formula  method  shortest C–Ru bond length between adsorbate and surface [Å]  shortest N–Ru bond length between adsorbate and surface [Å]  r_max(C–H), adsorbate-internal bonds [Å]  C-C bond length of the adsorbed species [Å]  C–O bond length in the adsorbate [Å]  r_max(C–N), adsorbate-internal bonds [Å]
CH3NC(CH)O/Ru(10-11)  rev-vdW-DF2  2.07  2.11  1.11  1.47  1.22  1.48